{"formula": "ZnI2", "case": "freestanding sheet", "xc": "r²SCAN", "mean electron effective mass [m_e]": 0.39}